Simulation summary

formula  symmetry  measured  method  result
LiScZrAl3  R-3m  -  r2SCAN  crystal density 3.47 g/cm³; cohesive energy (E_coh) 4.09 eV per atom; density of states at the Fermi level 0.489 per eV per atom
sodium orthovanadate  #4  Na3VO4 (cubic): density 2.722 g/cm³  r2SCAN  crystal density 2.79 g/cm³; formation energy ΔE_cp relative to the most competing phases 13 meV/atom; cohesive energy (E_coh) 4.74 eV per atom
Na3Li5Si2O8  #80  -  r2SCAN  crystal density 2.50 g/cm³; formation energy ΔE_cp relative to the most competing phases 25 meV/atom; cohesive energy (E_coh) 4.85 eV per atom
K4HfO4  #15  -  r2SCAN  magnetic moment per atom 0.00 μB per atom